First-principles data

At the optB88-vdW//rev-vdW-DF2 level, SiH2OH on Ru(0001) (remark: the same calculation in rev-vdW-DF2 missed its lab check; a bond is so stretched that an adsorbate may be little more than its pieces; some starts fell apart, so it may be short-lived) shows a formation energy taking H2O(g), SiH4(g) and H2(g) as reference states of -3.10 eV.